DFT results

SevenNet-0 (machine-learned potential) gives NiPtPb2 in P-3m1 a V/N of 21.3 Å3/atom.